First-principles data

r2SCAN predicts that C3 Ge3 Nb2 Sc4 in C2/c has an electrons per atom (filled shells, Sc 3d) of 1.8, an electrons per atom (filled shells, Nb 4d) of 4.1, an electrons per atom (filled shells, Ge 4s) of 1.5, a band centre from the Fermi level (filled shells, Ge 4s) of -8.48 eV, an electrons per atom (filled shells, Ge 4p) of 2.9 and a band centre from the Fermi level (filled shells, Ge 4p) of -2.74 eV. r2SCAN predicts that H5 Pa1 Tc1 in Immm has a resistivity times mean free path along worst axis of 138 ×10⁻¹⁶ Ω m².